Computed values

The initial uptake of MoF6 with no inhibitor on bare NiSi(010), in the setting Pnma, whose b is the shortest axis versus amorphous Si3N4 with 4.3 NH2 and 4.3 NH per nm² (precursor at 10 Pa) was studied in transition-state theory on optB88-vdW//r²SCAN+rVV10 (no better than guessing on published processes) (remark: r2SCAN+rVV10 missed its lab check on sticking probabilities; first steps on ideal surfaces, not a film's selectivity; one patch of a glass that a learned potential made; the limits are for a further step that takes 1 s or no time; the slab has a lower form; this approach missed its lab check on selectivity; uptake on NiSi(010) may be too high), where its lower limit of log10 of the uptake rate on NiSi(010) over that on Si3N4 (550 °C) equals 1.4 and its upper limit of log10 of the uptake rate on NiSi(010) over that on Si3N4 (550 °C) equals 2.4.

The reaction OH* + aniline → NHPh* + H2O on Si0.5Ge0.5(100), with OH on each dimer's Si and H on its Ge, on alternate sides of the row (1.22 nm² cell, gas at 10 Pa) was studied in transition-state theory on ωB97M-V//r²SCAN+rVV10 (remark: r2SCAN+rVV10 missed its lab check on sticking probabilities; a higher saddle may lie on the way; one random arrangement of the alloy), where its log10 of the reverse rate constant in s⁻¹ (250 °C) equals -0.9.

Within rev-vdW-DF2//r²SCAN+rVV10, the reaction [C6H6N]* + Ru(tmm)(CO)3 → [C6H6N]Ru(tmm)(CO)2* + CO (Ru(tmm)(CO)3 = tricarbonyl(trimethylenemethane)ruthenium) at a full inhibitor layer of aniline (bound by aniline → C6H6N* + H*; 2.7 per nm²), less one molecule per cell, on bare amorphous Al2O3 (1.11 nm² cell) (remark: not checked against measurements; from a constrained structure, not a true saddle; one patch of a glass that a learned potential made) is found to have a transition-state energy (relative to the separated reactants) of 1.81 eV and an activation barrier (from the adsorbed state) of 2.66 eV.

The reaction N-H* + HfCp(NMe2)3 → N-Hf(NMe2)3* + CpH (HfCp(NMe2)3 = (cyclopentadienyl)tris(dimethylamido)hafnium) on TiN(111) surface with 1 ML of NH at the lattice positions of the next N layer (0.93 nm² supercell) was studied in rev-vdW-DF2//r²SCAN+rVV10 (remark: r2SCAN+rVV10 missed its lab check on barriers; crowded by its periodic images), where its activation barrier (from the adsorbed state) equals 2.10 eV and its transition-state energy (relative to the separated reactants) equals 1.30 eV.